4H-SiC in P63mc, C on Si's site next to a vacancy of Si, 4H polytype, charge -3, spin 1/2, on the hexagonal site of Si and the quasi-cubic site of Si, about Cs symmetry, nucleus: C with 1 C at 1.57 Å and 2 Si at 1.88 Å, with the most spin by PBEsol on HSE06 geometries → A_iso(¹³C) 85.1 MHz, b(¹³C) (where A∥ = a + 2b) 56.3 MHz, Voronoi spin population of the atom 0.621 electrons